Computed values

According to PBE+D3(BJ), monoclinic Nb3MoS8 [Cm, monoclinic] (under biaxial strain of -2.4% in the (100) plane) has a longest center-to-vertex distance in the Nb coordination polyhedron of 2.462 angstrom and a relative change in the (100) interplanar spacing of 0.833 %.